Computed values

At the HSE06 level, lead-site beryllium (Be_Pb) in galena (lead monosulfide) (Fm-3m, no. 225) (remark: this method missed its lab check) shows a single stable charge state of the dopant of 0.00 e.